Ir(111)-(2×2) with 0.25 ML of O in fcc sites, C atom (in C10H10Co2O4; bonded to O and Co, and to Ir of the surface) of reacted dicobalt hexacarbonyl tert-butylacetylene (split into C10H10Co2O4 (on Ir), CO (on Ir and O) and CO2 (with O from the slab, with no bond to the surface)), at a coverage of 0.98/nm² by RPBE ΔSCF on r²SCAN+rVV10 geometries (remark: its lab check passed, but had no case like this; other products may be lower) → C 1s XPS peak position on a Fermi-referenced binding-energy scale calibrated with one measured line 285.53 eV
H/Si0.5Ge0.5(100)-(2×1) with two H per dimer, one on each atom, C atom (in C2H5; bonded to 3 H and C) of reacted C2H4 (turned into C2H5 (with H from the slab, on Si)), at a coverage of 0.82/nm² by r²SCAN ΔSCF on r²SCAN+rVV10 geometries (remark: one random arrangement of the alloy; other products may be lower) → C 1s BE (vs. E_vac of the adsorbate-free surface, one-point calibration to experiment) 289.41 eV
Si(100)-(2×1) with the dangling bond of every dimer atom saturated by one H, C atom (in C9H17HfN2; bonded to H, 2 C and Hf; one of 5 alike) of the adsorbed product of the step Si-H* + HfCp(NMe2)3 → Si-Hf(C5H5)(NMe2)2* + HNMe2, at a coverage of 0.85/nm² by PBEsol ΔSCF on r²SCAN+rVV10 geometries (remark: its lab check passed, but had no case like this; the product may have lower forms) → C 1s BE (vs. E_vac of the adsorbate-free surface, one-point calibration to experiment) 289.62 eV
O(2×1)/Mo(110) with threefold-hollow adsorption at θ_O = 0.5, C atom (bonded to 2 C and N) of intact adsorbed aniline, at a coverage of 0.89/nm² by RPBE ΔSCF on r²SCAN+rVV10 geometries (remark: its lab check passed, but had no case like this) → C 1s XPS peak position on a Fermi-referenced binding-energy scale calibrated with one measured line 285.53 eV
clean surface of InGaZnO4 in the amorphous phase, C atom (bonded to 3 F and C; C-F 1.33 to 1.34 Å, C-C 1.55 Å) of intact adsorbed hexafluoroacetylacetone (enol), at a coverage of 0.86/nm² by r²SCAN ΔSCF on r²SCAN+rVV10 geometries (remark: its lab check passed, but had no case like this; one small patch, and a learned potential made the glass; at best metastable, as a reacted form is lower; a bond of the surface opens) → C 1s BE (vs. E_vac of the adsorbate-free surface, one-point calibration to experiment) 297.72 eV
gaseous tris(dimethylamino)(methyl)silane (SiMe(NMe2)3), C atom (bonded to 3 H and N; one of 6 alike), isolated molecule by HSE06 ΔSCF on r²SCAN+rVV10 geometries → C 1s BE (vs. E_vac, one-point calibration to experiment) 291.06 eV, C 1s XPS peak shift in binding energy, referenced to C with 4 bonded H neighbours in CH4 vapour 0.22 eV
hydroxylated m-HfO2(-111) with terminal and bridging OH coverages of 2.3 and 2.3 nm⁻², C atom (in C5H13O2Si; bonded to 3 H and C) of the adsorbed product of the step O-H* + Si(nPr)(OMe)3 → O-Si(nPr)(OMe)2* + MeOH, at a coverage of 0.76/nm² by HSE06 ΔSCF on r²SCAN+rVV10 geometries (remark: its lab check passed, but had no case like this; the product may have lower forms) → C 1s BE (vs. E_vac of the adsorbate-free surface, one-point calibration to experiment) 289.95 eV
bare α-Al2O3(0001), C atom (in C3H9Si; bonded to 3 H and Si; one of 3 alike) of the adsorbed product of the step SiMe3(NMe2) → SiMe3* + NMe2*, coverage 0.73 per nm² by PBEsol ΔSCF on r²SCAN+rVV10 geometries (remark: its lab check passed, but had no case like this; the product may have lower forms) → C 1s BE (vs. E_vac of the adsorbate-free surface, one-point calibration to experiment) 288.24 eV
SiO2(101) (α-cristobalite, 4.9 Si–CH3 nm⁻²), surface C atom (bonded to 3 H, and to F of the adsorbate; 1.1 Å above the adsorbate-free surface's top heavy atom) beside reacted ClF3 (split into ClF (with no bond to the surface), CH3F (with CH3 from the slab, with no bond to the surface) and F (on Si)), at a coverage of 0.61/nm² by HSE06 ΔSCF on r²SCAN+rVV10 geometries (remark: its lab check passed, but had no case like this; other products may be lower) → C 1s BE (vs. E_vac of the adsorbate-free surface, one-point calibration to experiment) 292.08 eV
bare RuAl(110), C atom (in CHO2; bonded to 2 O, and to 2 Ru of the surface) of reacted HCOOH (split into CHO2 (on Al and Ru) and H (on Ru)), coverage 1.00 per nm² by r²SCAN ΔSCF on r²SCAN+rVV10 geometries (remark: its lab check passed, but had no case like this; other products may be lower) → C 1s XPS peak position on a Fermi-referenced binding-energy scale calibrated with one measured line 286.57 eV
0.25 ML O(hcp)/Ru(0001)-(2×2), C atom (bonded to H, 2 C and Ru; one of 4 alike) of intact adsorbed tricarbonyl(1,3-cyclohexadiene)ruthenium, at a coverage of 0.99/nm² by r²SCAN ΔSCF on r²SCAN+rVV10 geometries (remark: its lab check passed, but had no case like this) → C 1s XPS peak position on a Fermi-referenced binding-energy scale calibrated with one measured line 283.91 eV
clean NiSi(010) (Pnma setting, b the shortest axis), C atom (bonded to H and 2 C, and to Ni of the surface) of intact adsorbed acetylacetone (enol), at a coverage of 0.89/nm² by PBEsol ΔSCF on r²SCAN+rVV10 geometries (remark: its lab check passed, but had no case like this; the thin slab distorts; the surface is metastable, as it has a lower form) → C 1s XPS peak position on a Fermi-referenced binding-energy scale calibrated with one measured line 284.79 eV
gaseous hexafluoroethane (C2F6), C atom (bonded to 3 F and C; one of 2 alike), isolated molecule by r²SCAN ΔSCF on r²SCAN+rVV10 geometries → C 1s BE (vs. E_vac, one-point calibration to experiment) 299.67 eV, C 1s XPS peak shift in binding energy, referenced to C with 4 bonded H neighbours in CH4 vapour 8.83 eV, ΔBE_initial(C 1s) vs. C bonded to 4 H in CH4(g) 8.67 eV, final-state contribution to the C 1s core-level shift relative to C bonded to 4 H in gas-phase CH4 0.16 eV
clean m-ZrO2(-111), C atom (bonded to H, O and 2 C) of intact adsorbed iPrOH, at a coverage of 0.75/nm² by PBEsol ΔSCF on r²SCAN+rVV10 geometries (remark: its lab check passed, but had no case like this) → C 1s BE (vs. E_vac of the adsorbate-free surface, one-point calibration to experiment) 291.78 eV
clean Si-Co-Si trilayer-terminated CoSi2(111), C atom (in C2H8NSi; bonded to 3 H and N; one of 2 alike) of reacted SiH3(NMe2) (split into C2H8NSi (on Co and Si) and H (on Co and Si)), at a coverage of 0.91/nm² by RPBE ΔSCF on r²SCAN+rVV10 geometries (remark: its lab check passed, but had no case like this; other products may be lower) → C 1s XPS peak position on a Fermi-referenced binding-energy scale calibrated with one measured line 285.64 eV
pristine W(110), C atom (bonded to 2 N, and to 3 W of the surface) of intact adsorbed 1,3-dimethylimidazol-2-ylidene, at a coverage of 0.88/nm² by RPBE ΔSCF on r²SCAN+rVV10 geometries (remark: its lab check passed, but had no case like this) → C 1s XPS peak position on a Fermi-referenced binding-energy scale calibrated with one measured line 284.96 eV
gaseous diethoxy(methyl)silane (SiHMe(OEt)2), C atom (bonded to 3 H and C; one of 2 alike), single molecule in vacuum by r²SCAN ΔSCF on r²SCAN+rVV10 geometries → C 1s BE (vs. E_vac, one-point calibration to experiment) 290.62 eV, C 1s XPS peak shift in binding energy, referenced to C with 4 bonded H neighbours in CH4 vapour -0.22 eV, ΔBE_initial(C 1s) vs. C bonded to 4 H in CH4(g) 0.29 eV, final-state contribution to the C 1s core-level shift relative to C bonded to 4 H in gas-phase CH4 -0.51 eV
pristine TiN(100), C atom (bonded to H and 2 C; one of 4 alike) of intact adsorbed benzotriazole, at a coverage of 0.86/nm² by r²SCAN ΔSCF on r²SCAN+rVV10 geometries (remark: its lab check passed, but had no case like this) → C 1s XPS peak position on a Fermi-referenced binding-energy scale calibrated with one measured line 284.54 eV
gaseous triisobutylaluminium (Al(iBu)3), C atom (bonded to H and 3 C; one of 3 alike), isolated molecule by RPBE ΔSCF on r²SCAN+rVV10 geometries (remark: its lab check passed, but lacked some of these elements) → C 1s BE (vs. E_vac, one-point calibration to experiment) 290.31 eV, C 1s XPS peak shift in binding energy, referenced to C with 4 bonded H neighbours in CH4 vapour -0.53 eV
pristine NiAl(110), C atom (bonded to H and 2 O, and to Ni of the surface) of intact adsorbed HCOOH, at a coverage of 1.08/nm² by RPBE ΔSCF on r²SCAN+rVV10 geometries (remark: its lab check passed, but had no case like this) → C 1s XPS peak position on a Fermi-referenced binding-energy scale calibrated with one measured line 286.11 eV
hydroxylated anatase TiO2(001), with 4.7 terminal OH per nm², C atom (in C4H12N, which has no bond to the surface; bonded to 3 H and C) of reacted BuNH2 (turned into C4H12N (with H from the slab, with no bond to the surface)), coverage 0.78 per nm² by PBEsol ΔSCF on r²SCAN+rVV10 geometries (remark: the real surface's full reconstruction is left out; other products may be lower) → C 1s BE (vs. E_vac of the adsorbate-free surface, one-point calibration to experiment) 290.31 eV
pristine Co(0001), C atom (in CO; bonded to O, and to 3 Co of the surface) of the adsorbed product of the step Ru(dmbd)(CO)3 → Ru(dmbd)(CO)2* + CO* (dmbd = 2,3-dimethylbutadiene), at a coverage of 1.19/nm² by RPBE ΔSCF on r²SCAN+rVV10 geometries (remark: its lab check passed, but had no case like this; the product may have lower forms) → C 1s XPS peak position on a Fermi-referenced binding-energy scale calibrated with one measured line 285.09 eV